Calculated properties

Crystal  Space group  Theory  Linear dichroism at the O 1s absorption edge [Mb]  Bethe-Salpeter exciton binding energy E_b of the first O 1s absorption peak [eV]
YBi2O4Br  P4/mmm  BSE on r2SCAN  1.07  -1.4
monoclinic Rb2MoO4  -  BSE on r2SCAN  2.94  3.9
YAB (YAl3(BO3)4)  -  BSE on r2SCAN  2.30  1.7
brownmillerite-type Ca2Al2O5  -  BSE on r2SCAN  1.28  -1.6
LaCO  C2/m  BSE on r2SCAN  1.03  0.4
Tl3PO4  P6_3  BSE on r2SCAN  0.55  0.0
teepleite (Na2[B(OH)4]Cl)  -  BSE on r2SCAN  0.65  2.3
La2SiO5  C2/c  BSE on r2SCAN  0.82  1.0
zircon-type ScPO4  I4_1/amd  BSE on r2SCAN  1.25  1.1
LuYO2(O2)  P3m1  BSE on r2SCAN  1.57  0.9
Li3AuO3  P42/mnm  BSE on r2SCAN  3.35  2.5
K2Pb2Ge2O7  P-3  BSE on r2SCAN  1.80  0.3
RbNaO  P4/nmm  BSE on r2SCAN  0.97  -0.3
Ba8HfTi7O24  I4mm  BSE on r2SCAN  1.13  0.3
Hg2PO3F  Ibam  BSE on r2SCAN  2.07  0.2